Calculated properties

formula & space group & system & theory & remark & result & experiment \\
\hline
TiPt$_{2}$Cu & P4/mmm, No. 123 & Mn$_{Cu}$ defect, site fraction 1/8 & r2SCAN & - & unit-cell parameter a 3.250 Å; c-axis length 5.527 Å; mean distance between the dopant and its 10 nearest neighbours 2.719 Å; relative change in mean atomic volume 0.767 % & - \\
Sr3HfFe2O9 & P-3m1 & Ru substituting for Fe, 1 in 6 & HSE06 & doubtful: the cells may differ in a second way, such as a distortion that only some of them made, so their differences needn't come from the stated change & calculated energy of the lowest unoccupied state relative to the highest occupied state 1.127 eV; maximum site-projected spin moment 4.035 μ_B & - \\
Zr$_{2}$PtSi$_{2}$ & P4/mbm, No. 127 & - & PBEsol & - & calculated energy band gap 0.0 eV & - \\
V$_{4}$Rh$_{5}$ & - & thin film exposing the (100) face, ~8 Å slab cut parallel to {110} of the cubic parent structure, with Co occupying the outermost Rh sites & PBEsol & - & nearest-neighbor distance averaged over all atoms 2.382 Å; thickness between the outermost atoms 6.416 Å; nearest-neighbour distance from a substitution site to the rest of the slab 2.229 Å & - \\
zirconium disulphide & C2/m, No. 12 & V$_{S}^{×}$ defect (site 2 of 3), 36 atoms/cell & HSE06 & doubtful: the moment doesn't fit the electron count, so bands are partly filled on this k-mesh & calculated widest DOS gap near the Fermi level E$_{F}$ 1.563 eV; calculated energy of the lowest unoccupied state relative to the highest occupied state 0.000 eV; total spin magnetic moment of the cell 1 μ_B; maximum site-projected spin moment 0.193 μ_B & undoped ZrS2 (C6, P-3m1): band gap = 1.68 eV (indirect) \\
LaO3 & Cmcm & (001) surface, 6.2 Å film & HSE06 & - & density of states within about 0.2 eV of the Fermi energy 0.224 states/eV per atom & - \\
Heusler DyAg2In & - & - & rMS-RPBEl & - & total magnetic moment per atom 1.2 μ_B/atom & - \\
Ta$_{3}$WC$_{3}$(11-20) & R3m, No. 160 & 7.7 Å thick film & MACE-MPA-0 (machine-learned potential) & - & E$_{surf}$ 2.8 J m-2 & - \\
tetrapotassium cadmium hexachloride & R-3c, No. 167 & V$_{K}^{×}$ defect (8-fold site), 44 atoms/cell & PBEsol & doubtful & total spin magnetic moment of the cell 0.330 μ_B; maximum site-projected spin moment 0.021 μ_B & - \\
Mg$_{5}$In$_{6}$Al(001) & Immm, No. 71 & 6.8 Å thick film & PET-OMAD-S (machine-learned potential) & - & E$_{surf}$ 0.6 J m-2 & - \\
BaAgSb(100) & I4$_{1}$md, No. 109 & 9.4 Å thick film & HSE06 & doubtful: it includes the strain energy of another functional's geometry & E$_{surf}$ 0.7 J m-2 & - \\
CdO & - & (110) film, about 11 Å thick, with Mg for the outermost Cd & HSE06 & - & EA 3.8 eV & - \\
In$_{5}$Al$_{2}$NP$_{6}$ & P1, No. 1 & - & PBEsol & - & calculated widest DOS gap near the Fermi level E$_{F}$ 0.291 eV; calculated energy of the lowest unoccupied state relative to the highest occupied state 0.291 eV & - \\
Ni$_{2}$AlP(010) & P2$_{1}$/c, No. 14 & 8.2 Å thick film & vdW-DF3-opt1 & doubtful: it includes the strain energy of another functional's geometry & E$_{surf}$ 1.7 J m-2 & - \\
Ca$_{4}$In$_{2}$O & I4$_{1}$/amd, No. 141 & - & HSE06 & - & density of states within about 0.4 eV of the Fermi energy 0.251 states/eV per atom & - \\
ScCr2Te4 & C2/m & - & r2SCAN & - & E$_{f}$ -0.8 eV atom⁻¹ & - \\
SrCaScAg$_{4}$Ge$_{3}$ & I2$_{1}$2$_{1}$2$_{1}$, No. 24 & - & r2SCAN & - & volumetric mass density 6.281 g/cm3; nearest-neighbor distance averaged over all atoms 2.761 Å; unit-cell parameter a 6.008 Å; unit-cell parameter b 6.008 Å; c-axis length 24.08 Å; mean nearest-neighbour (NN) distance of calcium for a coordination number of 12 3.316 Å & - \\
Hf$_{3}$RhCu$_{2}$(110) & P4/mmm, No. 123 & 9.2 Å thick film & HSE12 & - & calculated energy band gap 0.0 eV & - \\
Sc$_{3}$GaO(110) & Cmcm, No. 63 & 12.7 Å thick film & r2SCAN & - & E$_{surf}$ 1.5 J m-2 & - \\
wolframite-type nickel tungsten oxide & - & Al$_{Ni}$ defect, site fraction 1/4 & r2SCAN & not the ground state & unit-cell parameter a 4.543 Å; unit-cell parameter b 5.608 Å; c-axis length 4.903 Å; mean distance between the dopant and its 6 nearest neighbours 1.931 Å; relative change in mean atomic volume -1.788 % & - \\
Cd$_{3}$Hg$_{2}$Se$_{4}$Te & P1, No. 1 & Zn$_{Hg}$ defect (next to 2 Se and 2 Te), site fraction 1/6 & r2SCAN+D3(BJ) & - & calculated widest DOS gap near the Fermi level E$_{F}$ 0.366 eV; calculated energy of the lowest unoccupied state relative to the highest occupied state 0.366 eV & - \\
YOs$_{2}$Si$_{2}$(100) & I4/mmm, No. 139 & 4.1 Å thick film & r2SCAN+SOC & - & WF 4.5 eV & - \\
La$_{3}$GeN(100) & P4/mbm, No. 127 & 10.5 Å thick film & r2SCAN & - & density of states within about 0.2 eV of the Fermi energy 0.806 states/eV per atom & - \\
Pt$_{5}$NiGe$_{3}$(010) & Amm2, No. 38 & 17.3 Å thick film & r2SCAN+rVV10 & - & WF 5.1 eV & - \\